Simulation summary

- silver cadmium aluminum sulfide (AgCd<sub>2</sub>AlS<sub>4</sub>) in I-42m, mercury atom occupying an aluminum lattice site (Hg<sub>Al</sub>), 1 in 4: r2SCAN lattice parameter a 5.803 Å, cell length c 11.26 Å, ⟨d⟩ from the doped site to its 4 NNs 2.526 Å, change in cell volume per atom 1.862 %
- TaCrGaC in P-6m2, Zr substituting for Ta, 1 in 8: r2SCAN density of states within about 0.4 eV of the Fermi energy 0.402 states/eV per atom, spin polarization near E<sub>F</sub> 24.51 %, total spin magnetic moment of the cell 14.77 Bohr magnetons, max. atomic spin moment m<sub>s</sub> 1.989 Bohr magnetons
- Ta-W compound Ta<sub>2</sub>W, (110)-oriented slab, about 9 Å thick ({611} on the underlying cubic axes), with Mn for the outermost W: HSE06 calculated energy gap 0.0 eV
- Nb-Mo-W-Al compound NbMo<sub>3</sub>WAl in Cm: PBEsol density of states within about 0.4 eV of the Fermi energy 0.717 states/eV per atom, mixing enthalpy with respect to C2/m Mo<sub>4</sub>WAl and C2/m Nb<sub>4</sub>WAl -5.045 meV atom⁻¹
- InPS in P2<sub>1</sub>/m: sX-LDA calculated energy gap 0.0 eV
- ordered Ba<sub>2.5</sub>Sr<sub>0.5</sub>S<sub>2</sub>O in C2/m: r²SCAN+D3(BJ)-ATM electron band mass 0.52 m0
- Sc-Zn-Al compound Sc<sub>3</sub>ZnAl<sub>2</sub> in P4/mmm, (110)-oriented surface, 4.6 Å film: PET-OMat-S (machine-learned potential) (remark: doubtful: the cells may differ in a second way, such as a distortion that only some of them made, so their differences needn't come from the stated change) γ<sub>surf</sub> 1.2 J/m²
- Ru-Ni compound RuNi<sub>8</sub> in I4/mmm, (100)-oriented surface, 11.2 Å film: HSE06 (remark: doubtful: it includes the strain energy of another functional's geometry) γ<sub>surf</sub> 1.7 J/m²
- kieserite-type H<sub>2</sub>MnSeO<sub>5</sub>, neutral hydrogen vacancy (V<sub>H</sub>), 36-atom cell: r2SCAN (remark: not the ground state) total spin magnetic moment of the cell 19 Bohr magnetons, max. atomic spin moment m<sub>s</sub> 4.349 Bohr magnetons
- magnesium rhodium silicide (Mg<sub>2</sub>RhSi) in P6<sub>3</sub>/mmc, (10-10)-oriented surface, 7.2 Å film: LDA work function 4.0 eV
- RuPd7 in Fm-3m, Ni substituting for Ru, 1 in 4: LDA density of states within about 0.4 eV of the Fermi energy 1.628 states/eV per atom
- Tl2HgSnTe4 in I-42m, (100) slab, slab thickness = 12.6 Å: mBEEF (remark: doubtful: it includes the strain energy of another functional's geometry) γ<sub>surf</sub> 0.1 J/m²